DFT results

monoclinic HfO2 in P21/c, Mg on Hf's site next to Nb on Hf's site, charge -2, spin 1/2, about C1 symmetry, nucleus: Nb with 7 O at 1.92 to 2.31 Å, part of the defect and with the most spin | HSE06 hybrid DFT (remark: not checked against measurements) | eQV_zz/h of the ⁹³Nb nucleus 124 MHz | nuclear quadrupole coupling asymmetry η 0.38